According to r²SCAN+rVV10, the reaction O-ZnCl* + H → O-Zn* + HCl (ligand's removal by a hydrogen atom; following O-H* + ZnCl2 → O-ZnCl* + HCl; the grafted Zn is bonded to one O and one OH of the surface) on α-cristobalite SiO₂(101) terminated by 4.9 non-geminal single silanol groups per nm² (A = 1.63 nm² per surface cell) (remark: not checked against measurements) has an adsorption energy before reaction (negative if bound) of -0.03 eV, a reaction energy (from the separated reactants to the separated products) of 0.33 eV, a reaction energy (from the separated reactants to the adsorbed products, before desorption) of -0.24 eV and a desorption energy of the gaseous product of 0.57 eV.